Task: estimate the transition-state theory on ωB97M-V//r2SCAN+rVV10 result for the reaction O-[C5H13O2Si]* + Hf(NEtMe)4 → O-Hf(NEtMe)3* + [C5H13O2Si]NEtMe* (Hf(NEtMe)4 = tetrakis(ethylmethylamido)hafnium) at a full inhibitor layer of trimethoxy(propyl)silane (bound by Si(nPr)(OMe)3 + H* → SiC5H13O2* + CH4O; 2.5 per nm²), less one molecule per cell, on amorphous HfO$_2$ with 6.7×10¹⁴ OH/cm² (surface cell area 1.19 nm², p = 10 Pa) (remark: not checked against measurements; a by-product's leaving isn't counted; an unconfirmed saddle; crowded by its periodic images; one patch of a glass that a learned potential made; other bonds change too; the product can fall back, so it assumes a further step that takes 1 s; with estimated vibrations).
Answer: log10 of the net rate per site in s⁻¹ at 150 °C, ignoring competing reactions -15.2, log10 of the net rate per site in s⁻¹ at 250 °C, ignoring competing reactions -15.8 and log10 of the net rate per site in s⁻¹ at 350 °C, ignoring competing reactions -16.2